According to DFT (r2SCAN), Mg$_2$NbN$_3$ in Ccc2 has an enthalpy of formation of -1.03 eV/atom. According to DFT (r2SCAN), Au$_2$IrO$_3$ in C2/m has an enthalpy of formation of -0.36 eV/atom. At the r2SCAN+rVV10 level, Al3SbO6 in P-3 shows an enthalpy of formation of -2.87 eV/atom. According to DFT (r2SCAN), Y3InN4 in Cmcm has an enthalpy of formation of -1.44 eV/atom. According to DFT (r2SCAN), Ba$_2$TaO$_5$ in P1 has an enthalpy of formation of -3.01 eV/atom. At the DFT (r2SCAN) level, Nb$_4$Ga$_2$C in Fd$\bar{3}$m shows an enthalpy of formation of -0.49 eV/atom. According to DFT (r2SCAN), Ba2CrRuO6 in P6_3mc, No. 186 has an enthalpy of formation of -2.43 eV/atom. According to r2SCAN+rVV10, IrO$_3$(NO$_2$)$_2$ in P4$_2$/mnm has an enthalpy of formation of -0.13 eV/atom. At the DFT (r2SCAN) level, W$_2$MnCoB$_2$ in Pmn2$_1$ shows an enthalpy of formation of -0.34 eV/atom. At the DFT (r2SCAN) level, T′-Nd2CuO4 in I4/mmm shows an enthalpy of formation of -2.83 eV/atom. At the DFT (r2SCAN) level, SrP$_2$Se$_6$ in P2$_1$ shows an enthalpy of formation of -0.59 eV/atom. According to r2SCAN+rVV10, NaIn$_4$GeSb$_3$ in P$\bar{4}$3m has an enthalpy of formation of -0.21 eV/atom.